Computed values

BEEF-vdW on rev-vdW-DF2 geometries run on clean Co(0001) single-crystal surface, ordered monolayer of the amine C18H39N (R-NH2 → RNH2*, R = octadecyl), 5.44 molecules/nm², 2 per cell (remark: not checked against measurements; uncertain by about 0.2 μB) finished: adsorption-induced change in the spin magnetic moment of the ferromagnetic slab = -0.2 μB per molecule